Computed values

crystal & case & functional & remark & result \\
\hline
aqueous cleavage of the Si-C bond of Si(OH)2-CH2 in the ring Si(OH)2CH2(SiH2CH2)2 (a cluster model of SiC or SiCO) by F⁻ & microsolvated by 3 extra waters, 1 mol/L etchant, associative route & r²SCAN-D4/SMD//B3LYP-D4 & this method missed its lab check & Gibbs energy of the reactant complex relative to the separated reactants (25 °C) 15.6 kJ/mol; Gibbs energy of the first transition state relative to the separated reactants (Si-F forms, 25 °C) 66.9 kJ/mol; Gibbs energy of the intermediate relative to the separated reactants (adduct, 25 °C) 58.5 kJ/mol; Gibbs energy of the second transition state relative to the separated reactants (Si-C breaks and H transfer, 25 °C) 136.9 kJ/mol; Gibbs energy of the product complex relative to the separated reactants (25 °C) -61.4 kJ/mol \\
aqueous cleavage of the Ge-H bond of GeH(GeH3)2-H (a cluster model of germanium) by HO2⁻ (keeping its O-O bond) & extra explicit H2O: 3, etchant: 1 mol/L, pathway: direct, no adduct & PBE0-D3(BJ)/SMD//B3LYP-D4 & this method missed its lab check & Gibbs energy of the reactant complex relative to the separated reactants (25 °C) 17.4 kJ/mol; Gibbs energy of the transition state relative to the separated reactants (Ge-O forms, Ge-H breaks and H transfer, 25 °C) 118.5 kJ/mol; Gibbs energy of the product complex relative to the separated reactants (25 °C) 27.8 kJ/mol \\
the aqueous cleavage of the Ge-H bond of GeH(GeH3)2-H (a cluster model of germanium) by water (helped by H3PO4) & 3 further explicit waters, etchant at 1 mol/L, direct path with no adduct & LC-ωPBE-D3(BJ)/SMD//B3LYP-D4 & this method missed its lab check; a structure keeps a stray imaginary mode & Gibbs energy of the reactant complex relative to the separated reactants (25 °C) 21.0 kJ/mol \\
HF-induced Si–C bond rupture in Si(OH)$_3$-CH$_2$SiH$_3$ (a molecular model of SiC or SiCO) in aqueous media & microsolvated by 2 additional H2O, c(etchant) = 1 mol/L, dissociative path & ωB97M-V/SMD//B3LYP-D4 & this method missed its lab check & Gibbs energy of the reactant complex relative to the separated reactants (25 °C) 21.3 kJ/mol; Gibbs energy of the first transition state relative to the separated reactants (Si-C breaks and 2 H transfers, 25 °C) 160.3 kJ/mol; Gibbs energy of the intermediate relative to the separated reactants (with the bond broken and nothing in its place, 25 °C) 123.3 kJ/mol; Gibbs energy of the second transition state relative to the separated reactants (Si-F forms and 2 H transfers, 25 °C) 143.1 kJ/mol; Gibbs energy of the product complex relative to the separated reactants (25 °C) -84.9 kJ/mol \\